Simulation summary

C (Fd-3m), Be on C's site next to N on C's site, charge +1, spin 1, about C3v symmetry, nucleus: C with 4 C at 1.53 to 1.55 Å, 2.42 Å from the atom with the most spin, mean of 3 alike | r²SCAN on HSE06 geometries (remark: in a test radical the isotropic part was over 25% off the all-electron value) | ¹³C Fermi contact term a 6.39 MHz | dipolar ¹³C hyperfine coupling constant T (A∥ = a_iso + 2T) 2.11 MHz
4H-SiC (P63mc), Ti on Si's site next to interstitial N, 4H polytype, charge 0, spin 1/2, on the quasi-cubic site of Si, about Cs symmetry, nucleus: C with 4 Si at 1.85 to 1.90 Å, 3.93 Å from the atom with the most spin, mean of 2 alike | PBEsol on HSE06 geometries | ¹³C Fermi contact term a 11.8 MHz | dipolar ¹³C hyperfine coupling constant T (A∥ = a_iso + 2T) 2.91 MHz | net spin within the atom's Voronoi cell 0.027 electrons